* amorphous In-Zn oxide (In:Zn = 1:2), O atom (bonded to 1 In and 3 Zn; 2.70 Å from the defect) at an O vacancy holding one H (charge -1; as H on metal; the missing O was bonded to 2 In and 2 Zn; nearest metals Zn at 1.9 Å, In at 2.1 Å, In at 2.3 Å, Zn at 2.7 Å and Zn at 3.2 Å): LAK on r2SCAN geometries (remark: such values missed their lab check; a learned potential made the glass; it may ionize in a larger cell; metals trap two of the electrons, and in HSE06 such forms are almost never as stable as charge +1) C_Q(¹⁷O) -1.32 MHz
* indium gallium oxide (amorphous, 3 In per 1 Ga), O atom (bonded to 4 In at 2.07 to 2.36 Å), sample 8, generated by quenching, no defect introduced: LAK on r2SCAN geometries (remark: such values missed their lab check; a learned potential made the glass) C_Q(¹⁷O) -1.44 MHz
* amorphous form of In<sub>2</sub>O<sub>3</sub>, O atom (bonded to 4 In; 3.15 Å from the defect) at interstitial H (charge -1; as H on metal; nearest metals In at 2.0 Å, In at 2.1 Å, In at 2.4 Å, In at 2.8 Å and In at 3.3 Å): LAK on r2SCAN geometries (remark: such values missed their lab check; a learned potential made the glass; usually not the lowest form at this charge) C_Q(¹⁷O) -2.37 MHz
* amorphous Ga-Zn oxide (Ga:Zn = 1:5), O atom (bonded to 1 Ga and 3 Zn; 3.23 Å from the defect) at an O vacancy (charge +2; the missing O was bonded to 4 Zn; nearest metals Zn at 1.6 Å, Zn at 1.9 Å, Zn at 2.2 Å, Zn at 2.5 Å and Zn at 3.1 Å): DFT (r2SCAN) (remark: such values missed their lab check; a learned potential made the glass; includes a lasting rearrangement of the glass) C_Q(¹⁷O) -1.73 MHz, quadrupole asymmetry parameter η 0.66
* indium gallium oxide (amorphous, 1 In per 2 Ga), O atom (bonded to 1 In and 2 Ga; 2.85 Å from the defect) at interstitial H (charge -1; as H on metal; nearest metals Ga at 1.5 Å, Ga at 2.8 Å, Ga at 3.0 Å, Ga at 3.3 Å and In at 3.4 Å): LAK on r2SCAN geometries (remark: such values missed their lab check; a learned potential made the glass; usually not the lowest form at this charge) C_Q(¹⁷O) 4.58 MHz
* amorphous mixed oxide of indium, gallium and zinc in the atomic proportions 1:2:1, O atom (bonded to 1 In and 2 Ga; 2.73 Å from the defect) at interstitial H (charge -1; as H on metal; nearest metals Zn at 1.6 Å, Ga at 1.8 Å, Ga at 2.6 Å, Ga at 3.2 Å and In at 3.2 Å): LAK on r2SCAN geometries (remark: such values missed their lab check; a learned potential made the glass; usually not the lowest form at this charge; includes a lasting rearrangement of the glass) C_Q(¹⁷O) 4.33 MHz
* gallium zinc oxide (amorphous, 1 Ga per 1 Zn), O atom (bonded to 2 Ga and 1 Zn; 3.19 Å from the defect) at interstitial H (charge -1; as a hydroxyl; nearest metals Zn at 2.4 Å, Zn at 2.4 Å, Zn at 2.5 Å, Zn at 2.6 Å and Ga at 2.7 Å): HSE06 on r2SCAN geometries (remark: such values missed their lab check; a learned potential made the glass; metals trap two of the electrons; includes a lasting rearrangement of the glass) C_Q(¹⁷O) 6.52 MHz
* indium zinc oxide (amorphous, 1 In per 5 Zn), O atom (bonded to 1 In and 3 Zn; 2.87 Å from the defect) at an O vacancy with one H 2.2 Å away (charge -1; as H on metal; the missing O was bonded to 4 Zn; the metals nearest to the vacant site are Zn at 1.6 Å, Zn at 1.6 Å, Zn at 1.9 Å, Zn at 2.3 Å and Zn at 3.4 Å): LAK on r2SCAN geometries (remark: such values missed their lab check; a learned potential made the glass; it may ionize in a larger cell; metals trap two of the electrons, and in HSE06 such forms are almost never as stable as charge +1) C_Q(¹⁷O) 2.86 MHz
* indium zinc oxide (amorphous, 1 In per 1 Zn), O atom (bonded to 1 In and 3 Zn; 3.87 Å from the defect) at interstitial H (charge +1; as a hydroxyl; nearest metals Zn at 2.3 Å, Zn at 2.3 Å, Zn at 2.6 Å, Zn at 2.9 Å and In at 3.0 Å): LAK on r2SCAN geometries (remark: such values missed their lab check; a learned potential made the glass) C_Q(¹⁷O) -2.50 MHz
* amorphous mixed oxide of indium, gallium and zinc in the atomic proportions 2:3:1, O atom (bonded to 2 In and 1 Ga; 3.11 Å from the defect) at interstitial H (charge +1; as a hydroxyl; nearest metals Ga at 2.6 Å, In at 2.7 Å, In at 2.7 Å, Zn at 3.2 Å and Ga at 3.2 Å): DFT (r2SCAN) (remark: such values missed their lab check; a learned potential made the glass; includes a lasting rearrangement of the glass) C_Q(¹⁷O) 5.22 MHz, quadrupole asymmetry parameter η 0.17
* amorphous Ga-Zn oxide (Ga:Zn = 1:2), O atom (bonded to 1 Ga and 2 Zn; 3.46 Å from the defect) at interstitial H (charge +1; as a hydroxyl; nearest metals Ga at 2.5 Å, Zn at 2.6 Å, Zn at 2.7 Å, Ga at 2.8 Å and Zn at 3.0 Å): DFT (r2SCAN) (remark: such values missed their lab check; a learned potential made the glass; includes a lasting rearrangement of the glass; the sign means little, as η is near 1) C_Q(¹⁷O) 5.14 MHz, quadrupole asymmetry parameter η 0.94
* indium gallium oxide (amorphous, 2 In per 1 Ga), O atom (bonded to 3 In at 2.08 to 2.24 Å), sample 4, generated by quenching, no defect introduced: r2SCAN with semicore states (remark: such values missed their lab check; a learned potential made the glass) C_Q(¹⁷O) 5.92 MHz